crystal, symmetry, system, theory, energy of formation [eV]
hexagonal Ag1 Ba1 Bi1, "P63/mmc, no. 194", "neutral Bi vacancy (VBi), Bi-rich conditions", r²SCAN+rVV10, 3.10